Simulation summary

cubic HfO8W2
functional: r²SCANh, of the electrons alone, at long wavelengths
index of refraction (n): 1.784
Δn: 0.000